{"formula": "chalcopyrite zinc silicon diarsenide", "sg": "I-42d", "case": "bands: r2scan, direction: fastest, kelvin: 300, field: 100, length: 50", "xc": "Monte Carlo on r2SCAN's valleys", "peak electron drift velocity [10⁷ cm/s]": 0.76, "applied field needed to bring electrons to 90% of their highest drift velocity [kV/cm]": 67, "electron drift velocity reduction from E_peak to 2E_peak [%]": 9, "v_drift (electrons, F = 100 kV/cm) [10⁷ cm/s]": 0.75, "electron ⟨E⟩ at 100 kV/cm [eV]": 0.211, "average electron transit velocity for the first 50 nm traveled in a 100 kV/cm field [10⁷ cm/s]": 0.83}
{"formula": "AgZn2InS4", "sg": "I-42m", "case": "bands: hse06, direction: fastest, kelvin: 300, field: 100, length: 50, mass: 0.18, screening: 0.062", "xc": "ensemble Monte Carlo (on r2SCAN's valleys corrected by HSE06, with an input set by hand)", "remark": "with an input chosen by hand", "peak electron drift velocity [10⁷ cm/s]": 1.80, "applied field needed to bring electrons to 90% of their highest drift velocity [kV/cm]": 53, "field E_p at the maximum of the electron velocity-field characteristic [kV/cm]": 71, "electron drift velocity reduction from E_peak to 2E_peak [%]": 33, "v_drift (electrons, F = 100 kV/cm) [10⁷ cm/s]": 1.58, "electron ⟨E⟩ at 100 kV/cm [eV]": 0.693}
{"formula": "ZrSnO4", "sg": "P2/c", "case": "bands: hse06, direction: fastest, kelvin: 300, field: 100, length: 50", "xc": "ensemble Monte Carlo (on r2SCAN's valleys corrected by HSE06)", "remark": "with couplings borrowed from higher states", "peak electron drift velocity [10⁷ cm/s]": 1.299, "applied field needed to bring electrons to 90% of their highest drift velocity [kV/cm]": 950, "v_drift (electrons, F = 100 kV/cm) [10⁷ cm/s]": 0.41, "electron ⟨E⟩ at 100 kV/cm [eV]": 0.046, "average electron transit velocity for the first 50 nm traveled in a 100 kV/cm field [10⁷ cm/s]": 0.40, "electron mobility parallel to the electric field (Monte Carlo) [cm²/(V s)]": 53}